First-principles data

Task: estimate the r2SCAN meta-GGA result for SnZn2Y2 (Cmmm).
Answer: Y 4d orbital occupancy per atom 2.4, barycentre of the filled part of the Y 4d band referenced to the Fermi energy -1.92 eV, Zn 3d orbital occupancy per atom 9.9, barycentre of the filled part of the Zn 3d band referenced to the Fermi energy -7.40 eV, Sn 5s orbital occupancy per atom 1.4 and barycentre of the filled part of the Sn 5s band referenced to the Fermi energy -7.63 eV

Q: What does r2SCAN meta-GGA give for Y2ZnGa5 (I4mm)?
A: The Y 4d orbital occupancy per atom is 2.5, the barycentre of the filled part of the Y 4d band referenced to the Fermi energy is -2.54 eV, the Zn 3d orbital occupancy per atom is 9.9, the barycentre of the filled part of the Zn 3d band referenced to the Fermi energy is -7.56 eV, the Ga 4s orbital occupancy per atom is 1.1 and the barycentre of the filled part of the Ga 4s band referenced to the Fermi energy is -6.29 eV.

Task: estimate the r2SCAN meta-GGA result for GaAg2S3 (Imm2).
Answer: Ag 4d orbital occupancy per atom 9.7, barycentre of the filled part of the Ag 4d band referenced to the Fermi energy -3.41 eV, Ga 4s orbital occupancy per atom 1.0, barycentre of the filled part of the Ga 4s band referenced to the Fermi energy -7.99 eV, Ga 4p orbital occupancy per atom 1.7 and S 3p orbital occupancy per atom 4.7

Task: estimate the r2SCAN meta-GGA result for ZrMnS3 (P2_1/m).
Answer: Mn 3d orbital occupancy per atom 5.3, occupied Mn 3d band center relative to the valence band maximum -2.81 eV, Zr 4d orbital occupancy per atom 2.6, S 3p orbital occupancy per atom 4.8 and occupied S 3p band center relative to the valence band maximum -3.20 eV

Task: estimate the r2SCAN meta-GGA result for PtLaAs (I4_1md).
Answer: As 4s orbital occupancy per atom 1.5, barycentre of the filled part of the As 4s band referenced to the Fermi energy -11.71 eV, As 4p orbital occupancy per atom 3.7 and barycentre of the filled part of the As 4p band referenced to the Fermi energy -3.66 eV

Task: estimate the r2SCAN meta-GGA result for Pb2PdSe2O6Cl2 (P2_1/c).
Answer: Se 4p orbital occupancy per atom 2.1, occupied Se 4p band center relative to the valence band maximum -5.35 eV, Cl 3p orbital occupancy per atom 5.4, occupied Cl 3p band center relative to the valence band maximum -2.70 eV, O 2p orbital occupancy per atom 4.9 and occupied O 2p band center relative to the valence band maximum -3.42 eV

Q: What does r²SCAN+rVV10 give for C36H38N4O2 (C2)?
A: The C 2p orbital occupancy per atom is 2.8, the occupied C 2p band center relative to the valence band maximum is -5.38 eV, the H 1s orbital occupancy per atom is 0.7, the occupied H 1s band center relative to the valence band maximum is -5.91 eV, the O 2p orbital occupancy per atom is 4.4 and the occupied O 2p band center relative to the valence band maximum is -5.32 eV.

Q: What does r2SCAN meta-GGA give for AlV3Zr2 (R-3m)?
A: The Zr 4d orbital occupancy per atom is 3.1, the barycentre of the filled part of the Zr 4d band referenced to the Fermi energy is -1.41 eV, the V 3d orbital occupancy per atom is 3.9, the barycentre of the filled part of the V 3d band referenced to the Fermi energy is -1.31 eV, the Al 3p orbital occupancy per atom is 2.6 and the barycentre of the filled part of the Al 3p band referenced to the Fermi energy is -2.42 eV.

Task: estimate the r2SCAN meta-GGA result for Bi2AuRh (P-3m1).
Answer: Bi 6p orbital occupancy per atom 3.1 and barycentre of the filled part of the Bi 6p band referenced to the Fermi energy -3.33 eV

Task: estimate the r²SCAN+U result for FeP2O7 (P2_1/c).
Answer: Fe 3d orbital occupancy per atom 5.6, barycentre of the filled part of the Fe 3d band referenced to the Fermi energy -5.64 eV, P 3p orbital occupancy per atom 1.0, barycentre of the filled part of the P 3p band referenced to the Fermi energy -5.26 eV, O 2p orbital occupancy per atom 5.0 and barycentre of the filled part of the O 2p band referenced to the Fermi energy -2.95 eV

Task: estimate the r2SCAN meta-GGA result for InLi5Cl8 (F-43m).
Answer: In 5s orbital occupancy per atom 0.8, occupied In 5s band center relative to the valence band maximum -6.48 eV, In 5p orbital occupancy per atom 1.3, Cl 3p orbital occupancy per atom 5.6 and occupied Cl 3p band center relative to the valence band maximum -1.32 eV

Task: estimate the r2SCAN meta-GGA result for CaK2P2O6 (C2/m).
Answer: K 3p orbital occupancy per atom 6.0, occupied K 3p band center relative to the valence band maximum -11.94 eV, P 3p orbital occupancy per atom 1.5, occupied P 3p band center relative to the valence band maximum -5.17 eV, O 2p orbital occupancy per atom 5.1 and occupied O 2p band center relative to the valence band maximum -2.83 eV